DFT results

We ran r2SCAN+rVV10 on a free-standing HfO2 slab (parent phase: tetragonal P42/nmc, orientation: (110), cation layers: 6) (indexing cell 3.6 × 3.6 × 5.2 Å, biaxial strain: -3%, adsorbates: none) (remark: not checked against measurements) and found that its tension-positive in-plane stress of the strain-matched bulk in the direction of the 4.89 Å cell edge is -19.20 GPa, its transverse in-plane stress in an equally strained bulk crystal (⊥ to the cell's 4.89 Å side, tension taken as positive) is -14.87 GPa and its magnitude of σ_xy in the identically strained bulk (x along the 4.89 Å cell edge, y in-plane) is 0.00 GPa.